Formula	Symmetry	Case	Functional	Remark	Result
ScNiC2	P4/nmm, no. 129	-	r2SCAN	-	ρ(300 K) 32.4 μΩ·cm
YGe3	Pm-3m, no. 221	-	PBEsol	-	density 6.604 g cm⁻³; avg. NN distance r_NN 3.010 Å; cell length a 4.257 Å; mean Ge-site bond distance (CN = 12) 3.010 Å
In3AlSb3As	Pmm2, no. 25	-	PBEsol	-	θ_D from elastic constants 216.4 K
Y6In3PN2	C2/m, no. 12	-	HSE12s	-	mean atomic volume 22.7 A^3/atom
Cs4Na4Po3Te	I4mm, no. 107	-	PET-MAD-S 1.6 (machine-learned potential)	-	transverse wave speed c_T in a polycrystalline solid 1.252 km s⁻¹; θ_D from elastic constants 119.6 K
MoInZn2	P4/mmm, no. 123	-	PET-OMat-S (machine-learned potential)	without LO-TO splitting	maximum zone-center phonon frequency (no LO-TO splitting) 210 1/cm
TaVSn2	I4mm, no. 107	-	r2SCAN	-	cell length a 3.324 Å; c lattice constant 15.03 Å; density 9.387 g cm⁻³; avg. NN distance r_NN 2.774 Å; shortest Sn–neighbor distance in the first coordination shell 2.848 Å; longest Sn–X distance (X = first-shell neighbor) 3.324 Å
MgCd3S4	P3m1	-	LDA	-	formation energy -0.90 eV per atom
Y2ZrN3	P-3m1, no. 164	-	r2SCAN	-	product of resistivity and electron mean free path along the c direction 30.39 10⁻¹⁶ Ω m²
Ga7PSb6	I-4m2, no. 119	-	r2SCAN	-	harmonic mean of the directional hole effective masses 0.070 m_e
Ge6SSeTe4	P3m1	-3% biaxial strain in the (0001) plane	LC-ωPBE	doubtful: the k-points may have missed a band edge, or a crossing of bands	computed direct band gap 4.340 eV
Pb6STe5	C2/m, no. 12	-	MACE-MPA-0 (machine-learned potential)	without LO-TO splitting	maximum zone-center phonon frequency (no LO-TO splitting) 180 1/cm